{"compound": "calcite-type AlBO3", "space_group": "R-3c", "method": "r2SCAN meta-GGA", "smallest cell that fits Si(001) within 2% [Å²]": 119, "strain at the best simple match to Si(001) [%]": 12.1}